First-principles data

At the detailed balance with unit sticking on rev-vdW-DF2 level, cyclo[CH2CH2CH2CH2CHCH] adsorbed on Ru(10-15) (remark: this method missed its lab check on binding energies) shows a log10 of the desorption rate constant in s⁻¹ (200 °C) of -3.2, a log10 of the desorption rate constant in s⁻¹ (300 °C) of 0.3 and a log10 of the desorption rate constant in s⁻¹ (400 °C) of 2.8.
At the LAK on r²SCAN geometries level, an O atom (bonded to 1 In and 2 Ga; 2.57 Å from the defect) at an O vacancy holding one H (charge +1; as H on metal; the missing O was bonded to 2 In and 1 Ga; nearest metals Ga at 1.9 Å, In at 2.3 Å, In at 2.6 Å, Zn at 2.8 Å and In at 3.1 Å) in amorphous InGaZnO₄ quenched at 270 K/ps (remark: such values missed their lab check; a learned potential made the glass) shows a quadrupole coupling C_Q of ¹⁷O of 5.02 MHz.
At the r²SCAN+rVV10 level, a 3-layer stack of WSi2N4 in AbBcBbA BcCaCcB CbBaBbC stacking (sites lettered from the bottom, anions in capitals) (remark: not checked against measurements) shows a mean electrostatic potential at layer 2's atoms minus layer 1's (from the bottom) of 136.5 mV, an electron transfer upward from layer 1 to layer 2 of -2.69 ×10¹² cm⁻², a mean electrostatic potential at layer 3's atoms minus layer 2's (from the bottom) of -1.9 mV and an electron transfer upward from layer 2 to layer 3 of 0.00 ×10¹² cm⁻².
At the optB88-vdW//rev-vdW-DF2 level, the CH₄ adsorbate on W(110) (remark: the same calculation in rev-vdW-DF2 missed its lab check) shows an adsorption energy (negative if bound) of -0.15 eV.